At the r2SCAN level, the Zr-Ti-Cu compound Zr2TiCu [P4/mmm, No. 123] (+1% biaxial strain in the (100) plane) shows a calculated band gap of 0.00 eV.

At the r2SCAN level, ordered Mg0.8Zn0.2O [I4/m, No. 87] shows a V/N of 9.4 Å³ per atom.

At the r2SCAN+D3(BJ) level, SrZnAsI [R-3m, No. 166] shows a calculated band gap of 0.78 eV.

At the LDA level, the Ag-Sn compound AgSn [P2_1/m, No. 11] shows a V/N of 20.9 Å³ per atom.

According to MACE-MPA-0 (machine-learned potential), the K-Na-Bi compound K2NaBi [P6_3/mmc, No. 194] (-3% biaxial strain in the (0001) plane) (remark: without LO-TO splitting) has a top zone-centre optical mode of 152 cm^-1.

Measurements on MoO3 (Pnma) find an electronic permittivity of 5.7 and a refractive index of 2.3. At the PBEsol level, MoO3 (molybdenum oxide) [P6_3, No. 173] shows a wavenumber of the lowest-lying optical phonon at the Brillouin zone centre (negative if imaginary) of 154.1 cm^-1, a one-third of the trace of the high-frequency dielectric tensor of 6.556 and an orientationally averaged refractive index in the long-wavelength limit of 2.560.

According to LDA, the Hf-Zn-Al compound HfZnAl2 [P4/mmm, No. 123] has a ΔHf of -0.42 eV/atom.

At the HISS level, ordered In0.5Ga0.5As0.5P0.5 [P-4m2, No. 115] (-1.5% uniaxial strain along [001]) shows a wavenumber of the lowest-lying optical phonon at the Brillouin zone centre (negative if imaginary) of 58.84 cm^-1.

At the GW (G₀W₀@r2SCAN) level, AgZnInSe3 (silver zinc indium selenide) [Cm, No. 8] (on the lattice of AgCdInSe3) shows a calculated band gap of 0.67 eV.

At the WC level, rock-salt ScSe [Fm-3m] (+2% biaxial strain in the (001) plane, other dimensions held) shows a density of states within about 0.2 eV of the Fermi energy of 0.674 states/eV per atom and a mean Fermi speed of 6.026 10⁵ m/s.

According to r2SCAN, In2Ga4N4SbAs [C2] (remark: doubtful: the cell and its end members may not have kept one structure) has a mixing energy relative to InGa2N2As and InGa2N2Sb in the Imm2 structure of 17.00 meV/atom.

At the OFR2 level, Pb4SnTe5 (lead tin telluride) [Immm, No. 71] (remark: doubtful: it includes the strain energy of another functional's geometry) shows a ΔHf of -0.42 eV/atom.

At the r2SCAN level, 4H-ZnS [P6_3mc, No. 186] (+6.75% shear strain between [1-100] and [11-20]) shows a strain energy per atom of 9.656 meV/atom and a shearing stress of 2.338 GPa.

At the PBEsol level, MnReRh4Al6 [I4/mmm] shows a calculated band gap of 0.00 eV.

According to BEEF-vdW, MgSbO2F [P2_1/m, No. 11] (+2% uniaxial strain along [001], other dimensions held) has a strain energy per atom of 1.836 meV/atom and an axial stress under uniaxial loading (tensile positive) of 2.365 GPa.

At the HSE06 level, NaAg3HfS4 (sodium silver hafnium sulfide) [P-43m, No. 215] shows a calculated band gap of 2.42 eV.

At the r2SCAN level, Al2PSbO8 [Cmmm, No. 65] shows a me* of 0.36 m0.

According to PBEsol, K2TlAsI6 [R3, No. 146] has a me* of 0.28 m0.

According to HSE06, NbF4 (niobium fluoride) [I4/mmm, No. 139] (-2% uniaxial strain along [100]) has a density of states within about 0.2 eV of the Fermi energy of 0.228 states/eV per atom.

At the HSE06 level, BaPt2Zn4 [I4/mmm] shows a bulk modulus B0 of 98 GPa.

According to r2SCAN, KNaTeBr6 [P312, No. 149] (+1% uniaxial strain along [11-20], other dimensions held) has a nearest-neighbor distance averaged over all atoms of 2.820 angstrom, a minimum first-shell coordination distance d_min of Br of 2.729 angstrom and a longest center-to-vertex distance in the Br coordination polyhedron of 3.331 angstrom.

Experiment gives CuGaO2 (R-3m) a density of 6.034 g/cm³ (X-ray). At the r2SCAN level, 2H-CuGaO2 shows a D_calc of 6.254 g cm⁻³, a nearest-neighbor distance averaged over all atoms of 1.890 angstrom, a cell length a of 2.973 angstrom, a c of 11.46 angstrom and a minimum distance from Cu to any other atom of 1.856 angstrom.

At the HSEsol level, NaBaHgSb [F-43m] (on the lattice of NaCaHgSb) shows a calculated minimum direct energy gap of 1.076 eV.

At the PBEsol level, the Sr-Ca-La-Au compound SrCaLa2Au [P4/mmm, No. 123] (remark: without LO-TO splitting) shows a top zone-centre optical mode of 212 cm^-1.

According to MACE-MPA-0 (machine-learned potential), Pb4ZnSe2Te3 [R3m, No. 160] (remark: without LO-TO splitting) has a top zone-centre optical mode of 151 cm^-1.

According to rev-vdW-DF2, Ag2HfSe3 (silver hafnium selenide) [Imm2, No. 44] has a calculated minimum direct energy gap of 1.311 eV.

According to HSE06, La2Pd2SnAs (lanthanum palladium tin arsenide) [P-6m2, No. 187] (at 2 GPa) (remark: without LO-TO splitting) has a top zone-centre optical mode of 218 cm^-1.

At the MS2 level, half-Heusler TiRhSb [F-43m] shows a calculated minimum direct energy gap of 1.841 eV.

At the r2SCAN+D3(BJ)-ATM level, InGaAl3P5 [Imm2] shows a calculated minimum direct energy gap of 1.863 eV.

According to MACE-MPA-0 (machine-learned potential), the Ni-Pt-Cu-Ga compound NiPt5Cu4Ga2 [C2/m, No. 12] (at 8 GPa) has a wavenumber of the lowest-lying optical phonon at the Brillouin zone centre (negative if imaginary) of 41.61 cm^-1.

At the r2SCAN level, the Nb-Pt-Au compound Nb2PtAu [P4/mmm, No. 123] shows a ΔHf of -0.40 eV/atom.

According to HSE06, Nb2Mo3Al [R-3m] has a V/N of 16.5 Å³ per atom.